r2SCAN run on Y₁₄N₉S₅ in R-3m finished: energy of formation = -2.06 eV per atom
HSEsol run on Ba₂AgBi in Fm-3m finished: energy of formation = -0.76 eV per atom
r2SCAN run on LiNbTcN3 in Pnma, no spin finished: energy of formation = -0.80 eV per atom
rev-vdW-DF2 run on Sb2PTe3I3 in P31m finished: energy of formation = -0.15 eV per atom
r2SCAN run on Ta₉W in P4/m finished: energy of formation = -0.02 eV per atom
rev-vdW-DF2 run on CdAs₂Cl₂ in R-3m finished: energy of formation = -0.71 eV per atom
HSE06+D3 run on VS2 in P63/mmc finished: energy of formation = -1.03 eV per atom
PBEsol run on Re2SiO6 in P-31m finished: energy of formation = -1.96 eV per atom